| compound | symmetry | method | intensity reflection coefficient at 450 nm [%] | intensity reflection coefficient at 550 nm [%] | intensity reflection coefficient at 633 nm [%] | intensity reflection coefficient at 650 nm [%] |
|---|---|---|---|---|---|---|
| Zn6Ga2Al | C2/m, no. 12 | r2SCAN | 81 | 80 | 78 | 77 |
| Ti2RuCu | P4/mmm, no. 123 | r2SCAN | 46 | 48 | 52 | 53 |